a mean-field microkinetic model on r²SCAN+rVV10//rev-vdW-DF2 (worse than guessing on published processes) predicts that thermal ALD of Ir on Ir(111) from Ir(C2H4)2Cp, then CH3CH2I, then H2 (doses: 10 Pa for 2 s then 100 Pa for 10 s then 100 Pa for 10 s, with 5 s purges) (remark: this model missed its lab check; the model has no sink for the precursor's carbon, so any that stays limits growth) has a lower limit of the ALD temperature window (scanned from 50 to 400 °C) of 250 °C.